Simulation summary

[r2SCAN+rVV10] HgSnS2 [P63mc] (remark: without LO-TO splitting): top optical phonon = 319 cm-1
[rev-vdW-DF2] Heusler ZrNi2Ga [Fm-3m]: density of states within about 0.2 eV of the Fermi level = 0.799 states/eV per atom, mean Fermi velocity = 3.256 10⁵ m/s
[HSE06] PdNiGe [P4/nmm], -0.75% biaxial strain parallel to (110): theoretical band gap = 0.0 eV
[r2SCAN] B3PN2 [Cmcm] (remark: doubtful: it includes the strain energy of another functional's geometry): energy of formation = -0.7 eV/atom
[PBEsol] VMn3Sn2C2 [P3m1]: elastic constant C13 = 107.7 GPa, elastic constant C33 = 263.6 GPa, elastic constant C44 = 84.00 GPa, largest spin moment on one atom = 1.819 μB, Poisson's ratio (Hill average) = 0.289, longitudinal speed of sound in a polycrystal = 5.844 km/s
[r2SCAN+rVV10] Li2TaBiO6 [R3], +0.5% biaxial strain parallel to (0001): theoretical smallest direct gap = 2.317 eV
[PET-OMat-S (machine-learned potential)] TiHfTaSe6 [P3m1] (remark: doubtful: it includes the strain energy of another functional's geometry): energy of formation = -1.1 eV/atom
[PBEsol] In2AlN3 [P-3m1], (0001)-plane biaxial strain: +2.4%, cell clamped out of plane: energy relative to the unstrained cell = 18.42 meV/atom, mean in-plane stress, positive in tension = 10.72 GPa
[HSE06] Cs2HgClBr3 [Immm], +0.5% biaxial strain parallel to (100): theoretical smallest direct gap = 3.100 eV
[HSE06] BaCuZnGa2 [I-4m2]: elastic constant C33 = 67.22 GPa, elastic constant C44 = 30.35 GPa, Poisson's ratio (Hill average) = 0.276, longitudinal speed of sound in a polycrystal = 3.758 km/s, transverse speed of sound in a polycrystal = 2.091 km/s, elastic Debye temperature = 248.2 K
[HSE06] BaLaV2O5 [P4/mmm]: theoretical band gap = 0.0 eV
[HSE06] MgPb4Te4Se [C2/m]: highest zone-centre vibration of the computed cell = 173.4 cm⁻¹
[PET-MAD-S 1.6 (machine-learned potential)] Mg3Hg2ZnTe6 [P3m1]: bulk modulus = 38 GPa
[LDA] LaGaSe2 [P21/m]: hole mass (harmonic mean over directions) = 0.278 m_e
[r2SCAN+SOC] PtAu3 [C2/m]: energy of formation = 0.0 eV/atom
[HSE06] L12 NbRh3, -3% biaxial strain parallel to (110): lowest optical phonon at the zone centre (negative if imaginary) = 137.5 cm⁻¹
[CHGNet 0.3.0 (machine-learned potential)] SnGeSi6 [Pm], applied [100]–[001] shear of +1.5% (remark: without LO-TO splitting): top optical phonon = 380 cm-1
[PET-OMAD-S (machine-learned potential)] Sc4Sb3Se [Pm-3m] (remark: without LO-TO splitting): top optical phonon = 241 cm-1
[r2SCAN] YCuOSe [P4/nmm], at 7.5 GPa: theoretical band gap = 2.1 eV; vs measured: YCuOSe (P4/nmm) at ambient pressure: optical gap 2.58 eV (polycrystal, bulk sample)
[optB88-vdW] CaNbB4 [P6/mmm]: density of states within about 0.2 eV of the Fermi level = 0.333 states/eV per atom
[r2SCAN] CdAlSiN3 [P21], (100)-plane biaxial strain: +3%, cell clamped out of plane: energy relative to the unstrained cell = 28.45 meV/atom, mean in-plane stress, positive in tension = 12.62 GPa
[optB88-vdW] MgZn3Zr4Rh4 [I4mm], -2.4% strain applied along the [001] axis: density of states within about 0.4 eV of the Fermi level = 0.617 states/eV per atom
[r2SCAN] TaZrC [P31m], fixed TaNbC cell: density of states within about 0.2 eV of the Fermi level = 0.569 states/eV per atom
[MACE-MPA-0 (machine-learned potential)] TiRh2Al [Fm-3m]: volume = 14 Å³/atom